Simulation summary

Task: estimate the r2SCAN on HSE06 geometries result for a tantalum–aluminum defect pair (Ta_Hf–Al_Hf) in HfO₂ in No. 29 (charge -1, spin 1/2, about C1 symmetry, nucleus: O with 1 Ta at 2.04 Å and 2 Hf at 2.10 to 2.15 Å, 2.04 Å from the atom with the most spin) (remark: the electron may be partly the host's own; in a test radical the isotropic part was over 25% off the all-electron value).
Answer: ¹⁷O A_iso -0.77 MHz and ¹⁷O anisotropic HFCC A_aniso (A∥ = A_iso + 2A_aniso) -3.72 MHz

Task: estimate the HSE06 hybrid DFT result for a vacancy–chlorine defect pair (Va_O–Cl_O) in monoclinic ZrO₂ in No. 14 (charge +2, spin 1/2, on the O site with 3 Zr at a mean 2.09 Å and the O site with 3 Zr at a mean 2.09 Å, about C1 symmetry, nucleus: O with 4 Zr at 2.09 to 2.27 Å, 2.09 Å from the atom with the most spin).
Answer: ¹⁷O A_iso -6.71 MHz, ¹⁷O anisotropic HFCC A_aniso (A∥ = A_iso + 2A_aniso) -1.51 MHz, ¹⁷O nuclear quadrupole coupling e²Qq/h -0.74 MHz, asymmetry parameter η 0.80, ∫(ρ↑ − ρ↓) dV over the atom's Voronoi cell 0.010 electrons and integrated s spin density inside the atomic PAW sphere 0.001 electrons